DFT results

r²SCAN predicts that tetragonal Y2Au2Al in P4/mbm, no. 127 has an interband ε_2 at 3 eV of 12 and an interband ε_2 at 5 eV of 6.0.
r²SCAN gives monoclinic Y3Pd2Al4 in C2/m, no. 12 an interband ε_2 at 0.5 eV of 54, an interband ε_2 at 0.75 eV of 47, an interband ε_2 at 1 eV of 58, an interband ε_2 at 1.25 eV of 40, an interband ε_2 at 1.5 eV of 28 and an interband ε_2 at 2 eV of 14.
r²SCAN predicts that LaPd3Ga2 in P6/mmm has an interband ε_2 at 3 eV of 10 and an interband ε_2 at 5 eV of 7.0.
r²SCAN gives rhombohedral AgIn4SnS8 in R3m, no. 160 an interband ε_2 at 0.5 eV of 0.78, an interband ε_2 at 0.75 eV of 2.5, an interband ε_2 at 1 eV of 0.48, an interband ε_2 at 1.25 eV of 1.3, an interband ε_2 at 1.5 eV of 0.57 and an interband ε_2 at 2 eV of 1.0.
r²SCAN gives hexagonal SnNbSe2 in P63/mmc, no. 194 an interband ε_2 at 3 eV of 12 and an interband ε_2 at 5 eV of 11.
r²SCAN gives tetragonal La2Pd4AgSb3 in P-4m2, no. 115 an interband ε_2 at 3 eV of 11 and an interband ε_2 at 5 eV of 6.7.
r²SCAN gives cubic TiFe3 in Fm-3m, no. 225 an interband ε_2 at 0.5 eV of 59, an interband ε_2 at 0.75 eV of 48, an interband ε_2 at 1 eV of 27, an interband ε_2 at 1.25 eV of 20, an interband ε_2 at 1.5 eV of 22 and an interband ε_2 at 2 eV of 22.
r²SCAN predicts that orthorhombic YPd2Zn10 in Fmmm, no. 69 has an interband ε_2 at 3 eV of 12 and an interband ε_2 at 5 eV of 5.9.
r²SCAN gives orthorhombic LaCoGa4 in Pmma, no. 51 an interband ε_2 at 3 eV of 20 and an interband ε_2 at 5 eV of 9.9.
r²SCAN gives hexagonal Cr4SnGeN2 in P-6m2, no. 187 an interband ε_2 at 3 eV of 17 and an interband ε_2 at 5 eV of 9.3.
r²SCAN predicts that BaPt2Ge2 in I4/mmm has an interband ε_2 at 3 eV of 7.4 and an interband ε_2 at 5 eV of 5.5.
r²SCAN predicts that Y2MnAl3 in R-3m has an interband ε_2 at 3 eV of 11 and an interband ε_2 at 5 eV of 11.
r²SCAN gives hexagonal ScCuZn in P-62m, no. 189 an interband ε_2 at 0.5 eV of 94, an interband ε_2 at 0.75 eV of 43, an interband ε_2 at 1 eV of 24, an interband ε_2 at 1.25 eV of 18, an interband ε_2 at 1.5 eV of 14 and an interband ε_2 at 2 eV of 19.
r²SCAN gives CaNiPdP2 in I-4m2 an interband ε_2 at 0.5 eV of 25, an interband ε_2 at 0.75 eV of 15, an interband ε_2 at 1 eV of 16, an interband ε_2 at 1.25 eV of 12, an interband ε_2 at 1.5 eV of 12 and an interband ε_2 at 2 eV of 11.
r²SCAN gives orthorhombic Sr2Pt in Pnnm, no. 58 an interband ε_2 at 0.5 eV of 33, an interband ε_2 at 0.75 eV of 28, an interband ε_2 at 1 eV of 24, an interband ε_2 at 1.25 eV of 20, an interband ε_2 at 1.5 eV of 18 and an interband ε_2 at 2 eV of 8.9.
r²SCAN gives monoclinic Ca2GaN in P21/m, no. 11 an interband ε_2 at 3 eV of 6.0 and an interband ε_2 at 5 eV of 6.7.
r²SCAN predicts that Sc3Ni2Ga7 in Cmmm has an interband ε_2 at 3 eV of 15 and an interband ε_2 at 5 eV of 10.
r2SCAN+rVV10 gives AgTe3 in Im-3m an interband ε_2 at 3 eV of 3.5 and an interband ε_2 at 5 eV of 4.2.
r²SCAN gives monoclinic YSc2Zr3N6 in C2/m, no. 12 an interband ε_2 at 0.5 eV of 9.8, an interband ε_2 at 0.75 eV of 4.3, an interband ε_2 at 1 eV of 3.0, an interband ε_2 at 1.25 eV of 1.9, an interband ε_2 at 1.5 eV of 1.2 and an interband ε_2 at 2 eV of 0.53.
r²SCAN gives MoRu5Ga4 in P4/mmm an interband ε_2 at 0.5 eV of 57, an interband ε_2 at 0.75 eV of 36, an interband ε_2 at 1 eV of 17, an interband ε_2 at 1.25 eV of 15, an interband ε_2 at 1.5 eV of 16 and an interband ε_2 at 2 eV of 20.
r²SCAN gives tetragonal YNiBN in P4/nmm, no. 129 an interband ε_2 at 3 eV of 7.4 and an interband ε_2 at 5 eV of 5.1.
r²SCAN gives La2Ir3ZnSb4 in P-4m2 an interband ε_2 at 3 eV of 13 and an interband ε_2 at 5 eV of 8.1.
r²SCAN gives tetragonal NbCo2Cu in P4/mmm, no. 123 an interband ε_2 at 3 eV of 24 and an interband ε_2 at 5 eV of 8.9.
r²SCAN predicts that tetragonal CaCu6As2 in P4/mmm, no. 123 has an interband ε_2 at 3 eV of 8.3 and an interband ε_2 at 5 eV of 5.8.